Simulation summary

[r²SCAN+D3(BJ)] Sn2SSe3 [P-6m2, No. 187], using the W2SSe3 cell parameters: mean distance to the nearest neighbour = 2.668 Å, mean distance from the Sn site to its 6 nearest neighbours = 2.669 Å
[WC] GaBNP [P3m1, No. 156]: theoretical smallest direct gap = 0.395 eV